We ran GGA-PBEsol on Ca2AuSn (No. 123) and found that its lowest zone-centre optic mode frequency (negative when imaginary) is 66.72 cm^-1.

We ran r²SCAN on ordered Mg0.4Hg0.6S (No. 166) and found that its lowest zone-centre optic mode frequency (negative when imaginary) is -172.1 cm^-1.

We ran GFN1-xTB (tight binding) on ordered AlP0.75As0.25 (No. 166) and found that its lowest zone-centre optic mode frequency (negative when imaginary) is 88.03 cm^-1.

When Cs3F2Br (P-3m1) is calculated with r²SCAN, the lowest zone-centre optic mode frequency (negative when imaginary) is 40.83 cm^-1, the direction-averaged optical dielectric constant is 2.430, the long-wavelength index of refraction (isotropic average) is 1.559 and the optical birefringence (extraordinary minus ordinary) is 0.016.